Computed values

Crystal  Case  Functional  Remark  C_Q(¹⁷O) [MHz]  Asymmetry ηQ of the quadrupole coupling tensor
InGaZnO₄ (amorphous)  O atom (bonded to 2 Ga and 1 Zn; 3.81 Å from the defect) at an O vacancy (charge 0; the missing O was bonded to 1 In and 3 Zn; nearest metals Zn at 1.6 Å, Zn at 1.8 Å, In at 1.9 Å, Zn at 2.5 Å and Ga at 3.3 Å)  r2SCAN meta-GGA  such values missed their lab check; a learned potential made the glass  5.02  0.13